DFT results

the aqueous equilibrium [Fe(C6H5O2)(H2O)4]²⁺ ⇌ [Fe(C6H4O2)(H2O)4]⁺ + H⁺, ligand, in any protonation state: catecholate by ωB97M-V/SMD//B3LYP-D4 with 12 explicit outer waters (remark: this method missed its lab check; the method's mean absolute error on like measurements is 1.6 log units; a ligand is largely a radical, so the oxidation state is only formal) → acid dissociation exponent at 25 °C -3.6, standard molar Gibbs energy of reaction at 25 °C -20.7 kJ mol⁻¹
aqueous acid–base equilibrium C10H9N2⁺ ⇌ H⁺ + C10H8N2, ligand, in any protonation state: 2,2′-bipyridine by LC-ωPBE-D3(BJ)/SMD//B3LYP-D4 with no outer waters and a literature proton hydration energy (remark: the same calculation in ωB97M-V/SMD missed its lab check; the method's mean absolute error on like measurements is 3.8 log units) → acid dissociation exponent at 25 °C 8.1
dissociation of [VO2(C3H4O4)(H2O)3]⁺ into [VO(C3H2O4)(OH)(H2O)2], H2O and H⁺ in water, ligand, in any protonation state: malonate by ωB97M-V/SMD//B3LYP-D4 with no outer waters and a literature proton hydration energy (remark: this method missed its lab check; the method's mean absolute error on like measurements is 4.1 log units) → acid dissociation exponent at 25 °C -7.0, standard molar Gibbs energy of reaction at 25 °C -40.1 kJ mol⁻¹
aqueous-phase deprotonation reaction [Fe(H3SiO4)(H2O)5]²⁺ → [Fe(H3SiO4)(OH)(H2O)4]⁺ + H⁺, ligand, in any protonation state: silicate by PBE0-D3(BJ)/SMD//B3LYP-D4 with no outer waters and a literature proton hydration energy (remark: the same calculation in ωB97M-V/SMD missed its lab check; the method's mean absolute error on like measurements is 4.1 log units) → acid dissociation exponent at 25 °C 0.4
acid dissociation equilibrium [CeF(H2O)7]³⁺ ⇌ [CeF(OH)(H2O)6]²⁺ + H⁺ in water by r2SCAN-D4/SMD//B3LYP-D4 with 12 explicit outer waters (remark: the same calculation in ωB97M-V/SMD missed its lab check; the method's mean absolute error on like measurements is 2.6 log units) → acid dissociation exponent at 25 °C 0.1
the aqueous equilibrium [Ni(OH)(H2O)5]²⁺ ⇌ [Ni(OH)2(H2O)4]⁺ + H⁺ by r2SCAN-D4/SMD//B3LYP-D4 with no outer waters and a literature proton hydration energy (remark: the same calculation in ωB97M-V/SMD missed its lab check; the method's mean absolute error on like measurements is 4.0 log units; a ligand is largely a radical, so the oxidation state is only formal) → acid dissociation exponent at 25 °C -2.9
aqueous-phase deprotonation reaction [Pd(NH3)3(H2O)]²⁺ → [Pd(NH3)3(OH)]⁺ + H⁺ by PBE0-D3(BJ)/SMD//B3LYP-D4 with no outer waters and a literature proton hydration energy (remark: the same calculation in ωB97M-V/SMD missed its lab check; the method's mean absolute error on like measurements is 4.1 log units) → acid dissociation exponent at 25 °C 7.0
aqueous-phase deprotonation reaction [Fe(NO3)(H2O)5]²⁺ → [Fe(NO3)(OH)(H2O)4]⁺ + H⁺, ligand, in any protonation state: nitrate by ωB97M-V/C-PCM//B3LYP-D4 with no outer waters and a literature proton hydration energy (remark: the same calculation in ωB97M-V/SMD missed its lab check; a structure keeps a stray imaginary mode) → acid dissociation exponent at 25 °C -9.6